DFT results

FeB in No. 63, Si$_\text{Fe}$, 1 in 12
functional: DFT (PBEsol)
cell length a: 2.871 Å
unit-cell parameter b: 7.270 Å
unit cell dimension c: 2.961 Å
mean distance between the dopant and its 7 nearest neighbours: 2.228 Å
relative change in volume per atom: -0.019 %